Computed values

| Crystal | Symmetry | System | Method | Phonon-limited resistivity at 300 K in r2SCAN, with any correction for spin-orbit coupling [μΩ cm] | Mean free path of electrons at 300 K in r2SCAN, with any correction for spin-orbit coupling [nm] |
|---|---|---|---|---|---|
| Sc$_3$Zr$_2$N$_5$ | I4/mmm, tetragonal | spin-orbit: if heavy | phonons alone in r2SCAN, at 300 K | 12.10 | 12.2 |